{"formula": "monoclinic MnSbO2I", "sg": "No. 11", "case": "on the lattice of CdSbO2I", "xc": "hybrid DFT (HSE06)", "net spin moment [μB per atom]": 1.00}
{"formula": "tetragonal Rb2CrF4", "sg": "No. 139", "xc": "hybrid DFT (HSE06)", "net spin moment [μB per atom]": 0.57}
{"formula": "tetragonal LaEu3Fe4C4", "sg": "No. 107", "xc": "HISS", "net spin moment [μB per atom]": 2.13}
{"formula": "Fe3Ir4Ga", "sg": "P4/mmm", "xc": "hybrid DFT (HSE06)", "net spin moment [μB per atom]": 1.71}
{"formula": "cubic Ba2FeInO6", "sg": "No. 225", "xc": "DFT (LDA)", "remark": "not the ground state", "net spin moment [μB per atom]": 0.32}
{"formula": "Co5Pd", "sg": "P-3m1", "case": "at 15 GPa", "xc": "hybrid DFT (HSE06)", "remark": "doubtful: the run may have ended in a false, metastable or unconverged electronic or spin state", "net spin moment [μB per atom]": 1.67}
{"formula": "CrMn2Ni", "sg": "Fm-3m", "case": "+1.2% biaxial strain in the (001) plane", "xc": "DFT (r2SCAN)", "net spin moment [μB per atom]": 3.01}
{"formula": "tetragonal ZnSm2Y", "sg": "No. 99", "xc": "DFT (PBEsol)", "net spin moment [μB per atom]": 3.34}
{"formula": "monoclinic MnRh2", "sg": "No. 12", "xc": "DFT (LDA)", "remark": "not the ground state", "net spin moment [μB per atom]": 0.91}
{"formula": "Fe2C", "sg": "I4/mcm", "xc": "SOGGA", "net spin moment [μB per atom]": 1.05, "observed": "Fe2C (ε): saturation moment per atom 1.15 μB"}
{"formula": "W3VN4", "sg": "P3m1", "xc": "AM05", "net spin moment [μB per atom]": 0.00}
{"formula": "CMn2", "sg": "P-3m1", "case": "on the lattice of CV2", "xc": "DFT (r2SCAN)", "net spin moment [μB per atom]": 1.77}